Calculated properties

[HSE06] SrTiSiO5 in C2/c: computed smallest valence-to-conduction band separation at the same k-point = 4.60 eV
[HSE06] LaPtSb in F-43m, #216: computed smallest valence-to-conduction band separation at the same k-point = 0.87 eV, density ρ = 9.57 g/cm^3, decomposition energy ΔE_d (compound minus competing phases) = 32 meV per atom
[r2SCAN] CdAsO2F in P4/nmm, #129: modulus of elasticity in shear = 34 GPa, Young's modulus = 85 GPa
[PBE] K3Be2H7 in C2, #5: density ρ = 1.33 g/cm^3, decomposition energy ΔE_d (compound minus competing phases) = 7 meV per atom, E_coh = 2.42 eV/atom
[r2SCAN] NaSi2O4(OH)·H2O in Fdd2, #43: density ρ = 2.29 g/cm^3, decomposition energy ΔE_d (compound minus competing phases) = -7 meV per atom, E_coh = 5.05 eV/atom; vs measured: density = 2.264 g/cm³ (grumantite, from X-ray cell)
[PBE] α-CdSO4 in Pmn21: bulk modulus K = 52 GPa
[HSE06] CaP2N4 in Ama2, #40: computed band gap E_g = 5.88 eV
[r2SCAN+rVV10] Bi7O5F11 in C2, #5: total magnetic moment per atom = 0.00 μB/atom
[r2SCAN+rVV10] CoAsS3 in Pnma, #62: E_f = -0.34 eV/atom
[r2SCAN] VI2 in Fd-3m, #227: total magnetic moment per atom = 1.00 μB/atom
[r2SCAN] SrNi5GaP2 in Cmcm, #63: total magnetic moment per atom = 0.00 μB/atom
[an optimally tuned hybrid (PBE-based, with a spin-orbit correction)] monoclinic InTaO4: computed E_g,dir − E_g,fund (OT hybrid functional) = 0.19 eV
[r2SCAN] Ca3La2N3 in I4/mmm: E_f = -1.06 eV/atom
[r2SCAN] RhNb3Se6 in P6322, #182: total magnetic moment per atom = 0.00 μB/atom
[r2SCAN] Li3As in P63/mmc, #194: density ρ = 2.49 g/cm^3, decomposition energy ΔE_d (compound minus competing phases) = -115 meV per atom, E_coh = 2.72 eV/atom; vs measured: density = 2.45 g/cm³ (Na3As type, X-ray density)
[r2SCAN] Bi2TcO5 in C2/m, #12: density ρ = 8.39 g/cm^3, E_coh = 4.55 eV/atom
[r2SCAN] GdY2H4 in P3m1, #156: maximum magnetic moment on an individual atom = 7.03 Bohr magnetons, magnetisation μ_0M = 0.90 T, magnitude of the spin polarization at the Fermi level = 36 %, energy of the lowest non-ferromagnetic order relative to the ferromagnetic state = 32 meV per magnetic atom
[HSE06] Li2MnF5 in C2/c: computed smallest valence-to-conduction band separation at the same k-point = 4.25 eV
[PBEsol+DMFT at 600 K, paramagnetic] Sr3Fe2RuO9 in P4/mmm, #123, double counting: following, kelvin: 600: PM-state E_gap (DMFT) = 0.0 eV, largest PM-state long-lived site magnetic moment along one axis calculated with DMFT = 3.6 Bohr magnetons, largest DMFT instantaneous on-site magnetic moment (z component) = 3.74 Bohr magnetons
[r2SCAN] Y2Pd4P3 in I-4m2, #119: cell volume per atom = 17.6 Å³/atom
[r2SCAN linear response] CaFeSi in P4/nmm, transition: Néel: linear-response Curie–Weiss temperature Θ_CW = -668 K, spin-wave bandwidth (linear response) = 333 meV, spin-wave velocity (linear response) = 103.6 km/s
[PBE] tetragonal BaTiO3 in P4mm: total magnetic moment per atom = 0.00 μB/atom
[r2SCAN] Ni3Zn2Si in P-3m1, #164: decomposition energy ΔE_d (compound minus competing phases) = 24 meV per atom
[r2SCAN] YMnCo in Imma, #74: E_f = -0.08 eV/atom